Calculated properties

A Br(S) center in AsS₂ (space group #4) (2a site at (0.32, 0.51, 0.44)) was studied in DFT-HSE06, where its transition level above valence band (+1/-1) equals 1.17 eV and its transition level below conduction band (+1/-1) equals 0.88 eV.
Within DFT-r2SCAN, the (1 0 1) surface plane of CeAu₄Cd₂ intermetallic (space group #139) (top layer half a plane of Ce, then Cd) is found to have a tensile surface stress averaged over directions of 0.9 N/m.